Calculated properties

compound; space group; theory; compression modulus [GPa]
tetragonal InBAs₂; P-4m2, No. 115; PET-OMAD-S (machine-learned potential); 80